Computed values

- NiBe7Zn4 (R-3m): r2SCAN G 114 GPa, Young modulus 264 GPa
- Ag5MgBeAl5Te12 (C2): HSEsol cell volume per atom 29 Å^3/atom
- Ti7TaC8 (Fm-3m): r2SCAN E_form -1.0 eV per atom
- Y4Sb3O (P4/nmm), (1 1 0) surface plane: r2SCAN surface energy γ 0.7 J/m^2
- Bi15Te22 (Cm): r2SCAN+rVV10 magnetization M 0.0 Bohr magnetons per atom
- CoOs4Ir4Au (P-3m1): r2SCAN mass density 20.88 g cm⁻³, E_coh 6.87 eV per atom, electronic DOS g(EF) 0.736 per eV per atom
- Nb2VO3 (P4/mmm), (1 0 0) surface plane: r2SCAN surface energy γ 1.4 J/m^2
- KSrSiTe3 (P21/c), (1 0 0) surface plane: r2SCAN E_vac − E_VBM 4.7 eV
- GaOsO4 (C2/m): r2SCAN mass density 8.60 g cm⁻³, formation energy with respect to competing phases 14 meV atom⁻¹, E_coh 5.21 eV per atom
- NbPd3 (Pmmn): r2SCAN mass density 11.19 g cm⁻³, formation energy with respect to competing phases -41 meV atom⁻¹, E_coh 5.12 eV per atom, electronic DOS g(EF) 0.53 per eV per atom
- BaAg2TiTe4 (I-42m): r2SCAN+rVV10 mass density 5.83 g cm⁻³, formation energy with respect to competing phases 130 meV atom⁻¹, E_coh 3.69 eV per atom
- TlAgMgHgS4 (I-4): r2SCAN mass density 5.53 g cm⁻³, formation energy with respect to competing phases 29 meV atom⁻¹, E_coh 2.93 eV per atom